Simulation summary

| Formula | Space group | System | Method | Remark | Result |
|---|---|---|---|---|---|
| CrTe2I | C2/m | - | HSE06+D3(BJ) | - | mean electron mass 0.41 electron masses |
| TiHfBr5I | #8 | - | rVV10 | - | density of states within about 0.4 eV of the Fermi level 0.430 states/eV per atom; spin polarisation near the Fermi level 56.27 %; largest spin moment on one atom 0.715 μB |
| Sn3AsTe2 | I4/mmm | (110) surface, 12.1 Å film | LDA | doubtful | density of states within about 0.2 eV of the Fermi level 0.434 states/eV per atom |
| Cr3Si | Pm-3n | Na substituting for Si, 1 in 8 | HSE06 | - | substitution energy 7.44 eV |
| Zr2Hf3S6Te4 | #8 | - | BEEF-vdW | doubtful: it includes the strain energy of another functional's geometry | energy of formation -1.29 eV per atom |
| TaHfB4(11-20) surface | #191 | 9.3 Å film | HSE06 | - | density of states within about 0.2 eV of the Fermi level 0.122 states/eV per atom |
| Hf4Sr4O11 | #25 | - | r2SCAN | - | energy of formation -3.47 eV per atom |
| cotunnite HfO2 | #62 | nickel incorporated on the hafnium sublattice, 1 in 8 | DSH | - | computed gap between filled and empty levels 3.278 eV |
| Nb2ScB4 | #71 | - | r2SCAN | - | lattice constant a 3.130 Å; lattice constant b 3.386 Å; lattice constant c 14.19 Å; density 6.051 g/cm³; mean distance to the nearest neighbour 2.091 Å; shortest distance between two atoms 1.832 Å |
| GeSi5 | P-6m2 | neutral Si vacancy (site 4 of 5), 48-atom cell, Ge-rich | HSE06 | doubtful: it includes the strain energy of another functional's geometry | defect formation energy 3.12 eV |
| Zr2Hf3S8Te2 | #8 | atomically thin sheet, 2 layers | r2SCAN+D3(BJ) | - | cleavage energy 0.31 J/m² |
| Nb3Sb | Pm-3n | Ta substituting for Nb, 1 in 24 | PBEsol | - | density of states within about 0.4 eV of the Fermi level 0.708 states/eV per atom |